DFT results

r2SCAN+SOC gives Y2Ge3 [Immm] a formation energy of -0.8 eV atom⁻¹.

r²SCAN gives substitutional P on the Fe site in FeLa<sub>2</sub>LiO<sub>6</sub> [#148] (1/4 substitution) (remark: not the ground state) a substitutional energy of -3.4 eV.

r2SCAN+rVV10 predicts that SrCuMnTe3 [P21/m] has a net magnetization of 0.7 Bohr magnetons per atom.

r²SCAN predicts that a (100) slab of Hf<sub>8</sub>Sn [#139] (14.2 Å thick film) has a work function Φ of 3.5 eV.